Relaxed structures from a DFT study of the reaction O-H* + ZrCl4 → O-ZrCl3* + HCl (first ligand exchange) on hydroxylated anatase TiO2(001), with 4.7 terminal OH per nm²

They can include metastable forms and reference structures, such as a clean host or a free molecule. Learned potentials proposed many of the starting structures, and made any amorphous part.

A slab (Cl3H11O78Ti36Zr), relaxed in r2SCAN+rVV10 with the first 63 atoms held:
129
Lattice="11.3252 0 0 0 11.3252 0 0 0 27.5" pbc="T T F"
H 8.209 0.358 6
H 1.219 0.565 6.51
H 5.074 3.08 6.616
O 7.602 0.597 6.709
H 11.316 2.146 6.725
O 0.296 0.587 6.818
O 3.492 0.589 6.821
H 3.692 1.567 6.768
H 7.426 2.144 6.76
O 11.254 3.138 6.788
O 4.137 3.077 6.883
O 7.269 3.125 6.881
O 0.017 5.879 7.621
O 3.733 5.895 7.627
O 7.56 5.909 7.598
O 11.28 9.149 7.622
O 3.805 9.166 7.598
O 7.571 9.197 7.658
Ti 11.31 4.165 8.206
Ti 3.755 10.856 8.22
Ti 7.536 10.867 8.233
Ti 3.772 4.221 8.28
Ti 7.527 4.213 8.252
Ti 11.322 10.812 8.269
Ti -0.001 7.499 8.414
Ti 3.772 7.538 8.405
Ti 7.549 7.511 8.417
O 9.453 11.131 8.65
O 5.666 11.151 8.643
O 1.91 3.917 8.657
O 9.411 4.004 8.693
O 5.644 4.198 8.778
O 5.663 7.532 8.775
O 9.434 7.519 8.785
O 1.884 7.566 8.78
O 1.871 10.9 8.752
O 3.765 3.738 10.233
O 7.541 3.722 10.218
O 11.323 3.737 10.187
O 7.551 11.246 10.197
O 11.315 11.25 10.237
O 3.781 11.277 10.204
O 3.774 7.502 10.328
O 7.546 7.479 10.333
O 11.324 7.494 10.337
Ti 1.874 3.714 10.639
Ti 9.431 3.734 10.633
Ti 5.655 11.305 10.639
Ti 9.438 11.298 10.65
Ti 5.659 3.75 10.664
Ti 1.887 7.501 10.727
Ti 5.658 7.518 10.728
Ti 9.437 7.51 10.728
Ti 1.89 11.271 10.658
O 1.876 1.839 11.058
O 5.665 1.846 11.06
O 9.434 1.844 11.06
O 1.883 5.615 11.093
O 5.657 5.632 11.125
O 9.435 5.617 11.103
O 1.894 9.389 11.119
O 5.66 9.404 11.093
O 9.427 9.398 11.096
O 5.665 11.296 12.624
O 9.439 11.289 12.641
O 1.877 3.716 12.67
O 5.658 3.72 12.693
O 9.433 3.723 12.68
O 1.92 7.503 12.682
O 5.649 7.524 12.692
O 9.405 7.511 12.672
O 1.873 11.288 12.655
Ti 1.892 9.409 13.038
Ti 5.659 9.418 13.03
Ti 9.425 9.414 13.027
Ti 5.658 1.843 13.109
Ti 1.881 1.852 13.109
Ti 9.43 1.864 13.105
Ti 1.909 5.597 13.1
Ti 5.654 5.597 13.116
Ti 9.407 5.605 13.102
O 11.321 9.332 13.42
O 3.774 9.432 13.435
O 7.544 9.392 13.432
O 3.764 1.815 13.547
O 7.558 1.806 13.534
O 11.316 1.791 13.536
O -0.001 5.615 13.505
O 3.776 5.597 13.539
O 7.531 5.596 13.549
O 5.676 1.614 15.048
O 1.9 5.909 15.038
O 9.429 5.965 15.012
O 1.88 9.43 14.988
O 9.437 9.408 14.98
O 5.66 9.478 14.988
O 1.853 1.726 15.086
O 9.447 1.736 15.092
O 5.639 5.882 15.071
Ti 11.32 9.344 15.324
Ti 11.316 6.021 15.424
Ti 7.546 9.403 15.352
Ti 3.773 9.456 15.352
Ti 7.543 1.417 15.528
Ti 11.324 1.432 15.516
Ti 3.771 1.454 15.543
Ti 3.779 6.113 15.52
Ti 7.543 6.08 15.525
O 11.307 11.084 16.022
O 0.018 7.723 16.105
O 3.765 7.788 16.114
O 7.52 7.794 16.145
O 7.61 11.08 16.125
O 3.734 11.074 16.154
O 11.286 4.646 16.567
O 3.828 2.496 16.939
O 7.595 5.002 16.895
O 7.496 2.462 17.026
H 3.843 3.487 17.042
H 7.476 4.013 17
O 3.742 5.064 17.018
O 11.275 2.149 17.321
H 3.219 5.254 17.811
H 11.105 1.41 17.922
H 7.937 2.251 17.869
Zr 11.012 4.069 18.412
Cl 10.119 6.136 19.129
Cl 1.792 4.059 19.48
Cl 9.38 2.672 19.569

A slab (Cl3H11O78Ti36Zr), relaxed in r2SCAN+rVV10 with the first 63 atoms held:
129
Lattice="11.3252 0 0 0 11.3252 0 0 0 27.5" pbc="T T F"
H 8.209 0.358 6
H 1.219 0.565 6.51
H 5.074 3.08 6.616
O 7.602 0.597 6.709
H 11.316 2.146 6.725
O 0.296 0.587 6.818
O 3.492 0.589 6.821
H 3.692 1.567 6.768
H 7.426 2.144 6.76
O 11.254 3.138 6.788
O 4.137 3.077 6.883
O 7.269 3.125 6.881
O 0.017 5.879 7.621
O 3.733 5.895 7.627
O 7.56 5.909 7.598
O 11.28 9.149 7.622
O 3.805 9.166 7.598
O 7.571 9.197 7.658
Ti 11.31 4.165 8.206
Ti 3.755 10.856 8.22
Ti 7.536 10.867 8.233
Ti 3.772 4.221 8.28
Ti 7.527 4.213 8.252
Ti 11.322 10.812 8.269
Ti -0.001 7.499 8.414
Ti 3.772 7.538 8.405
Ti 7.549 7.511 8.417
O 5.666 11.151 8.643
O 1.909 3.917 8.657
O 9.411 4.004 8.693
O 9.453 11.131 8.65
O 5.644 4.198 8.778
O 5.663 7.532 8.775
O 9.434 7.519 8.785
O 1.884 7.566 8.78
O 1.871 10.9 8.752
O 3.765 3.738 10.233
O 7.541 3.722 10.218
O 11.323 3.737 10.187
O 7.551 11.246 10.197
O 11.315 11.25 10.237
O 3.781 11.277 10.204
O 3.774 7.502 10.328
O 7.546 7.479 10.333
O 11.324 7.494 10.337
Ti 1.874 3.714 10.639
Ti 9.431 3.734 10.633
Ti 5.655 11.305 10.639
Ti 9.438 11.298 10.65
Ti 5.659 3.75 10.664
Ti 1.887 7.501 10.727
Ti 5.658 7.518 10.728
Ti 9.437 7.509 10.728
Ti 1.89 11.271 10.658
O 1.876 1.839 11.058
O 5.665 1.846 11.059
O 9.434 1.844 11.06
O 1.883 5.615 11.093
O 5.657 5.631 11.125
O 9.435 5.617 11.103
O 1.894 9.389 11.119
O 5.66 9.404 11.093
O 9.427 9.398 11.096
O 5.633 11.297 12.639
O 9.434 11.288 12.639
O 1.809 3.714 12.654
O 5.734 3.724 12.675
O 9.433 3.716 12.68
O 1.882 7.504 12.69
O 5.666 7.525 12.691
O 9.435 7.521 12.682
O 1.915 11.287 12.659
Ti 9.435 9.412 13.041
Ti 1.891 1.845 13.106
Ti 5.653 1.851 13.107
Ti 9.434 1.851 13.109
Ti 1.79 5.586 13.063
Ti 5.756 5.601 13.075
Ti 9.435 5.595 13.092
Ti 1.925 9.407 13.061
Ti 5.623 9.421 13.052
O 3.773 5.564 13.39
O 7.534 9.398 13.448
O 11.316 1.787 13.549
O 3.772 1.925 13.497
O 11.295 5.644 13.497
O 7.575 5.65 13.505
O 0.012 9.389 13.45
O 3.774 9.379 13.484
O 7.553 1.789 13.55
O 1.856 5.712 15.002
O 5.687 5.733 15.015
O 9.436 5.823 15.041
O 1.912 9.431 15.038
O 5.635 9.437 15.03
O 9.435 9.432 14.999
O 1.894 1.707 15.074
O 5.649 1.701 15.075
O 9.435 1.698 15.098
Ti 3.771 5.716 15.205
Ti 0.007 9.375 15.348
Ti 7.537 9.379 15.347
Ti 7.553 1.416 15.537
Ti 11.317 1.416 15.536
Ti 7.563 6.019 15.533
Ti 11.309 6.013 15.528
Ti 3.774 9.241 15.469
Ti 3.771 1.73 15.56
O 3.764 7.471 15.716
O 3.78 3.916 15.879
O 0.017 7.735 16.1
O 7.531 7.742 16.105
O 0.023 11.073 16.102
O 7.522 11.074 16.106
O 3.771 11.203 16.096
H 3.773 3.781 16.84
O 7.554 4.99 16.944
O 11.319 4.986 16.941
O 0.047 2.407 17.083
O 7.498 2.409 17.082
H 7.549 4.006 17.103
H 11.323 4.003 17.103
O 3.768 1.999 17.384
H 0.413 1.986 17.878
H 7.129 1.991 17.877
Cl 3.797 9.03 18.024
Zr 3.772 0.214 18.14
Cl 1.696 0.393 19.303
Cl 5.84 0.419 19.313
